crystal, space group, system, functional, remark, result
YCuAs, P-6m2, -, LDA, -, E_f -1.0 eV atom⁻¹
Ru7Pt, "Fmm2, orthorhombic", -, r²SCAN, -, ρ 13.68 g/cc; mean nearest-neighbour distance 2.643 Å; cell parameter a 5.426 Å; cell length b 8.587 Å; lattice constant c 9.403 Å; mean distance d_avg of the 12 nearest atoms from the Pt site 2.692 Å
Mg5CdPt4Au2, "I4/mmm, tetragonal", at 10 gigapascals, r²SCAN+rVV10, -, mean atomic volume 15 Å³ per atom
SrGaAlS4, "P4/nbm, tetragonal", -, PBEsol, -, bulk modulus B_0 39 GPa
SrHgIn2Ge, I4mm, -, PET-MAD-S 1.6 (machine-learned potential), without LO-TO splitting, maximum zone-center phonon frequency (no LO-TO splitting) 179 1/cm
ZrPd5Ga, "P4/mmm, tetragonal", -, SevenNet-0 (machine-learned potential), -, elastic tensor component C44 44.36 GPa; ν (Hill average) 0.383; v_L (polycrystal) 4.568 km s⁻¹; transverse elastic wave velocity in the polycrystal 1.988 km s⁻¹; elastic Debye temperature θ_D 260.8 K
CaNb2Pt2, I4/mmm, -, rVV10, -, E_f -0.4 eV atom⁻¹
Ca4AsSeSCl, "I-4m2, tetragonal", -, PBEsol, doubtful, static dielectric constant ε_0 13